DFT results

GGA-PBE predicts that ordered MoS0.5Se1.5 (P-3m1, trigonal) (20% unlike-species pairs, P-3m1 ordering) (remark: doubtful: it includes the strain energy of another functional's geometry) has a ΔE relative to the P3m1 configuration of 0.862 meV/atom.
DFT-LDA gives PtSSe (P1, triclinic) (remark: doubtful: it includes the strain energy of another functional's geometry) a ΔE relative to the P3m1 configuration of -0.203 meV/atom.
GGA-PBEsol predicts that ordered WS0.5Se1.5 (P-3m1, trigonal) (5% unlike-species pairs, P-3m1 ordering) (remark: doubtful: it includes the strain energy of another functional's geometry) has a ΔE relative to the P3m1 configuration of 0.853 meV/atom.
SevenNet-l3i5 (machine-learned potential) predicts that ZrNb3C2N2 (P-3m1, trigonal) (12% unlike-species pairs, P-3m1 ordering) has a ΔE relative to the P3m1 configuration of 29.97 meV/atom.
WC predicts that HfTiVN3 (P-3m1, trigonal) (0% unlike-species pairs, P-3m1 ordering) (remark: doubtful: it includes the strain energy of another functional's geometry) has a ΔE relative to the P3m1 configuration of 3.161 meV/atom.
SCAN predicts that MoSSe (P-3m1, trigonal) (remark: doubtful: it includes the strain energy of another functional's geometry) has a ΔE relative to the P3m1 configuration of 2.183 meV/atom.
HSE gives Sn3S2Se4 (P-3m1) (P-3m1 order with 33% unlike pairs) (remark: doubtful: it includes the strain energy of another functional's geometry) a ΔE relative to the P3m1 configuration of 0.354 meV/atom.
MACE-MPA-0+D3(BJ) (machine-learned potential) predicts that ordered MoS1.5Se0.5 (P-3m1, trigonal) (5% unlike-species pairs, P-3m1 ordering) has a ΔE relative to the P3m1 configuration of 2.254 meV/atom.